Calculated properties

CuHgSeBr [Pmma], F dopant on a Se site by r2SCAN+rVV10 with HSE06 band edges -> no. of unpaired electrons for defect charge +1 0.00, no. of unpaired electrons for defect charge 0 1, no. of unpaired electrons for defect charge -1 0.00
Ba3In2P4 [C2/c], In on Ba's site, site 4e at 0 0.1 0.25, in the growth that favours it most by r2SCAN+rVV10 with HSE06 band edges (remark: further charges may be stable) -> E_form (EF at midgap) 1.13 eV
Pd5Al3 [Pbam], neutral Pd monovacancy, 4g site at (0.1, 0.27, 0), under Pd-rich conditions by r2SCAN -> defect formation energy (no ionic relaxation) 1.88 eV, ΔM_tot 0.0 μ_B
zinc-blende ZnS, Ag hopping between interstitial positions, 1+ charge state by r2SCAN (remark: this method missed its lab check) -> migration energy for three-dimensional diffusion 0.27 eV
FeRh2S4 [Fd-3m], (110) surface, ending in FeRhS2 over S, from the bulk band edges by r2SCAN -> electron affinity χ 5.19 eV
laurite (ruthenium disulfide), S monovacancy, at the chemical potential limit most favorable to the defect by r2SCAN with HSE06 band edges -> E_form (EF at midgap) 2.57 eV
UMn2 [Fd-3m], (100) surface, ending in half a plane of Mn over U by r2SCAN -> mean in-plane tensile surface stress 0.5 N/m
Zr4N5 [C2/m], (101) surface, ending in Zr over Zr and 5 N by r2SCAN -> out-of-plane displacement of outer zirconium atoms (positive away from the slab centre) -0.18 Å
Rh5Al6 (0 0 1) surface [Immm], outermost layer Rh, subsurface RhAl2 by r2SCAN -> work function 4.70 eV
Y2OS2 (1 0 -2) surface [P21/c], outermost layer S, subsurface Y by r2SCAN -> mean in-plane tensile surface stress 1.1 N/m
ordered CdGe0.5Si0.5P2 [I-4], Si monovacancy by r2SCAN with HSE06 band edges -> ZPL (h⁺ capture at q = -1) 1.57 eV, reorganisation energy λ for hole capture by a centre of charge -1 0.34 eV, mean energy of the phonons coupled to hole capture by a centre of charge -1 16 meV, classical barrier ΔEb for non-radiative hole capture in the -1 charge state 1.10 eV, PL band maximum ħω_max for radiative capture of a VBM hole in charge state -1 1.23 eV, photoluminescence linewidth at 300 K for recombination of a valence-band hole with the defect in charge state -1 0.32 eV
CuAgGa4 (0 0 1) surface [P4/mmm], outermost layer a half-occupied layer of Ag, subsurface 2 Ga by r2SCAN -> out-of-plane displacement of outer silver atoms (positive away from the slab centre) -0.45 Å